PW6B95-D3(BJ)//ωB97X-D3(BJ) predicts that the prereaction complex for gas-phase formation of Al(NH<sub>2</sub>NH)(CH<sub>3</sub>)<sub>2</sub> and HCl from Al(CH<sub>3</sub>)<sub>2</sub>Cl and N<sub>2</sub>H<sub>4</sub> by protonolysis (spin singlet) (remark: not checked against measurements) has an enthalpy relative to the separated reactants at 298 K of -118.9 kJ/mol.
ωB97M-V//ωB97X-D3(BJ) gives the reactant complex of the gas-phase ligand exchange Co(CH2CHCH2)(CO)3 + AlH3 → CoH(CO)3 + AlH2(CH2CHCH2) (singlet) (remark: not checked against measurements) an enthalpy relative to the separated reactants at 298 K of -46.1 kJ/mol.
PBE0-D3(BJ)//ωB97X-D3(BJ) gives the product complex for the gas-phase protonolysis reaction WF<sub>6</sub> + H<sub>2</sub>O<sub>2</sub> → W(OOH)F<sub>5</sub> + HF (spin singlet) (remark: not checked against measurements) an enthalpy relative to the separated reactants at 298 K of -17.5 kJ/mol.
ωB97M-V//ωB97X-D3(BJ) predicts that the MoO(CH<sub>3</sub>)Cl<sub>3</sub>···Al(CH<sub>3</sub>)<sub>2</sub>Cl product complex formed by gas-phase ligand exchange between MoOCl<sub>4</sub> and Al(CH<sub>3</sub>)<sub>3</sub> (spin singlet) (remark: not checked against measurements) has an enthalpy relative to the separated reactants at 298 K of -171.0 kJ/mol.
PW6B95-D3(BJ)//ωB97X-D3(BJ) gives the reactant complex of the gas-phase ligand exchange WH2Cp2 + Al(CH3)2Cl → WHCp2Cl + AlH(CH3)2 (singlet) (remark: not checked against measurements) an enthalpy relative to the separated reactants at 298 K of -96.9 kJ/mol.
PBE0-D3(BJ)//ωB97X-D3(BJ) gives the product complex of the gas-phase protolysis Cu(Me-amd) + CH3OH → Cu(CH3O) + HMe-amd (singlet; HMe-amd: N,N'-dimethylacetamidine, Me-amd: N,N'-dimethylacetamidinate) (remark: not checked against measurements) an enthalpy relative to the separated reactants at 298 K of -139.9 kJ/mol.
PW6B95-D3(BJ)//ωB97X-D3(BJ) gives the reactant complex of the gas-phase protolysis TiCl4 + H2O2 → Ti(OOH)Cl3 + HCl (singlet) (remark: not checked against measurements) an enthalpy relative to the separated reactants at 298 K of -31.8 kJ/mol.
PW6B95-D3(BJ)//ωB97X-D3(BJ) predicts that the reactant complex of the gas-phase reaction MoH2Cp2 + Si(OH)(NH2)3 → MoH(OSi(NH2)3)Cp2 + H2 (singlet; second reactant: a molecular model of a silanol on nitride; surface modeled: silicon nitride) (remark: not checked against measurements) has an enthalpy relative to the separated reactants at 298 K of -35.6 kJ/mol.
ωB97M-V//ωB97X-D3(BJ) predicts that the pre-reaction complex for the gas-phase abstraction reaction Zn(C<sub>2</sub>H<sub>5</sub>)<sub>2</sub> + Cl → Zn(C<sub>2</sub>H<sub>4</sub>)(C<sub>2</sub>H<sub>5</sub>) + HCl (spin doublet) (remark: not checked against measurements) has an enthalpy relative to the separated reactants at 298 K of -206.1 kJ/mol.
ωB97M-V//ωB97X-D3(BJ) gives the reactant complex of the gas-phase reaction Al(CH3CH(CH3)O)(CH3)2 + Si(CH3)(OSiH3)3 → Al(CH3)3 + Si(OSiH3)3(OCH(CH3)2) (singlet; second reactant: a molecular model of a methyl; surface modeled: a low-k organosilicate) (remark: not checked against measurements) an enthalpy relative to the separated reactants at 298 K of -92.3 kJ/mol.
r²SCAN-D4//ωB97X-D3(BJ) gives the NbH(CH<sub>3</sub>)<sub>3</sub>Cl···AlH<sub>2</sub>Cl product complex formed by gas-phase ligand exchange between Nb(CH<sub>3</sub>)<sub>3</sub>Cl<sub>2</sub> and AlH<sub>3</sub> (spin singlet) (remark: not checked against measurements) an enthalpy relative to the separated reactants at 298 K of -119.5 kJ/mol.
r²SCAN-D4//ωB97X-D3(BJ) gives a ligand-transfer intermediate in the gas-phase reaction MoO<sub>2</sub>I<sub>2</sub> + AlH<sub>3</sub> → MoH(O)<sub>2</sub>I + AlH<sub>2</sub>I (S = 0, new bonds formed and old bonds not yet broken) (remark: not checked against measurements) an enthalpy relative to the separated reactants at 298 K of -78.2 kJ/mol.
ωB97M-V//ωB97X-D3(BJ) gives the product complex of the gas-phase reaction WF6 + Si(OH)2(OSiH3)2 → W(OSi(OH)(OSiH3)2)F5 + HF (singlet; second reactant: a molecular model of a geminal silanol; surface modeled: silica) (remark: not checked against measurements) an enthalpy relative to the separated reactants at 298 K of -44.6 kJ/mol.
PBE0-D3(BJ)//ωB97X-D3(BJ) predicts that the reactant complex of the gas-phase ligand exchange TiCpCl3 + BH3 → TiHCpCl2 + BH2Cl (singlet) (remark: not checked against measurements) has an enthalpy relative to the separated reactants at 298 K of -33.4 kJ/mol.
r²SCAN-D4//ωB97X-D3(BJ) gives the Ir(C<sub>2</sub>H<sub>5</sub>)F<sub>5</sub>···Al(C<sub>2</sub>H<sub>5</sub>)<sub>2</sub>F product complex formed by gas-phase ligand exchange between IrF<sub>6</sub> and Al(C<sub>2</sub>H<sub>5</sub>)<sub>3</sub> (spin multiplicity 4) (remark: not checked against measurements; strong spin-orbit coupling is left out) an enthalpy relative to the separated reactants at 298 K of -511.9 kJ/mol.
r²SCAN-D4//ωB97X-D3(BJ) gives the pre-reaction complex of the gas-phase ligand exchange PtCl2(CO)2 + SiH2I2 → PtClI(CO)2 + SiH2ClI (singlet state) (remark: not checked against measurements) an enthalpy relative to the separated reactants at 298 K of -15.4 kJ/mol.
r²SCAN-D4//ωB97X-D3(BJ) gives the reactant complex of the gas-phase reaction MoH2Cp2 + B(OH)(OSiH3)2 → MoH(OB(OSiH3)2)Cp2 + H2 (singlet; second reactant: a molecular model of boron's hydroxyl; surface modeled: silica) (remark: not checked against measurements) an enthalpy relative to the separated reactants at 298 K of -36.8 kJ/mol.
r²SCAN-D4//ωB97X-D3(BJ) gives the reactant complex of the gas-phase silylation AlH(CH3)2 + SiH2Cl2 → Al(SiHCl2)(CH3)2 + H2 (singlet) (remark: not checked against measurements) an enthalpy relative to the separated reactants at 298 K of -33.1 kJ/mol.
PBE0-D3(BJ)//ωB97X-D3(BJ) gives the reactant complex of the gas-phase abstraction Ir(MeCp)(chd) + O → Ir(cyclo[C(CH2)CHCHCHCH])(chd) + OH (triplet; chd: 1,3-cyclohexadiene) (remark: not checked against measurements) an enthalpy relative to the separated reactants at 298 K of -139.1 kJ/mol.
PW6B95-D3(BJ)//ωB97X-D3(BJ) gives the product complex for the gas-phase ligand-exchange reaction RuF5 + BH3 → RuHF4 + BH2F (quartet state) (remark: not checked against measurements) an enthalpy relative to the separated reactants at 298 K of -250.8 kJ/mol.
r²SCAN-D4//ωB97X-D3(BJ) predicts that the prereaction complex for the ligand exchange MoCl<sub>5</sub>(g) + SiH<sub>3</sub>N(CH<sub>3</sub>)<sub>2</sub>(g) → Mo(N(CH<sub>3</sub>)<sub>2</sub>)Cl<sub>4</sub>(g) + SiH<sub>3</sub>Cl(g) (spin doublet) (remark: not checked against measurements) has an enthalpy relative to the separated reactants at 298 K of -63.8 kJ/mol.
ωB97M-V//ωB97X-D3(BJ) gives the post-reaction complex of the abstraction VOCl<sub>3</sub> + SiH<sub>3</sub> → VOCl<sub>2</sub> + SiH<sub>3</sub>Cl in the gas phase (spin doublet) (remark: not checked against measurements) an enthalpy relative to the separated reactants at 298 K of -243.5 kJ/mol.
PBE0-D3(BJ)//ωB97X-D3(BJ) gives the reactant complex of the gas-phase abstraction ScCl3 + SiCl3 → ScCl2 + SiCl4 (doublet) (remark: not checked against measurements) an enthalpy relative to the separated reactants at 298 K of -67.8 kJ/mol.
PW6B95-D3(BJ)//ωB97X-D3(BJ) predicts that an intermediate of the gas-phase reaction RuCp2 + Si(NH2)4 → Ru(NH2)Cp + Si(NH2)3(cyclo[CHCHCHCHCH]) (singlet, with both the old and the new bonds; second reactant: a molecular model of an amino group; surface modeled: silicon nitride) (remark: not checked against measurements) has an enthalpy relative to the separated reactants at 298 K of 193.5 kJ/mol.
PBE0-D3(BJ)//ωB97X-D3(BJ) gives an intermediate of the gas-phase ligand exchange Ru(EtCp)(dmpd) + AlH3 → RuH(EtCp) + AlH2(dmpd) (singlet, with both the old and the new bonds; dmpd: 2,4-dimethylpentadienyl) (remark: not checked against measurements) an enthalpy relative to the separated reactants at 298 K of -126.8 kJ/mol.
PW6B95-D3(BJ)//ωB97X-D3(BJ) gives the reactant complex of the gas-phase reaction Si(CH3)2(N(CH3)2)2 + B(OH)(OSiH3)2 → Si(CH3)2(N(CH3)2)(OB(OSiH3)2) + HN(CH3)2 (singlet; second reactant: a molecular model of boron's hydroxyl; surface modeled: silica) (remark: not checked against measurements) an enthalpy relative to the separated reactants at 298 K of -35.7 kJ/mol.
ωB97M-V//ωB97X-D3(BJ) predicts that the entrance-channel complex of the gas-phase MoO<sub>2</sub>I<sub>2</sub> + NH<sub>3</sub> → MoO(NH<sub>2</sub>)(OH)I<sub>2</sub> addition (spin singlet) (remark: not checked against measurements) has an enthalpy relative to the separated reactants at 298 K of -65.0 kJ/mol.
ωB97M-V//ωB97X-D3(BJ) predicts that the product complex of the gas-phase silylation Sc(MeCp)3 + SiH4 → Sc(MeCp)2(SiH3) + MeCpH (singlet; MeCpH: 1-methylcyclopentadiene) (remark: not checked against measurements) has an enthalpy relative to the separated reactants at 298 K of 45.0 kJ/mol.
ωB97M-V//ωB97X-D3(BJ) predicts that an intermediate of the gas-phase ligand exchange MoOCl3 + AlH(CH3)2 → MoH(O)Cl2 + Al(CH3)2Cl (doublet, with both the old and the new bonds) (remark: not checked against measurements) has an enthalpy relative to the separated reactants at 298 K of -161.9 kJ/mol.
PBE0-D3(BJ)//ωB97X-D3(BJ) gives the reactant complex of the gas-phase reaction Si(CH3)3(OCH3) + SiF(OSiH3)3 → SiF(CH3)3 + Si(OCH3)(OSiH3)3 (singlet; second reactant: a molecular model of a fluoride; surface modeled: silica) (remark: not checked against measurements) an enthalpy relative to the separated reactants at 298 K of -27.8 kJ/mol.
PBE0-D3(BJ)//ωB97X-D3(BJ) gives the reactant complex of the gas-phase abstraction Ir(EtCp)(cod) + H → Ir(cyclo[C(CH2CH2)CHCHCHCH])(cod) + H2 (doublet; cod: 1,5-cyclooctadiene) (remark: not checked against measurements) an enthalpy relative to the separated reactants at 298 K of -1.0 kJ/mol.
ωB97M-V//ωB97X-D3(BJ) gives the pre-reaction complex for the gas-phase abstraction reaction IrH(CO)<sub>4</sub> + H → Ir(CO)<sub>4</sub> + H<sub>2</sub> (spin doublet) (remark: not checked against measurements; strong spin-orbit coupling is left out) an enthalpy relative to the separated reactants at 298 K of 0.6 kJ/mol.